Calculated properties

crystal	space group	theory	density of states at the Fermi level with spin-orbit coupling [per eV per atom]
Y5Pt2In	I4/mcm, tetragonal	r²SCAN	0.96
BaPtIn6	P4/mmm, tetragonal	r²SCAN	0.31